Computed values

| formula | space group | system | functional | remark | highest zone-center phonon [cm-1] |
|---|---|---|---|---|---|
| As1 Ga1 In2 Sb2 | No. 115 | at p = 4 GPa | r2SCAN | without LO-TO splitting | 236 |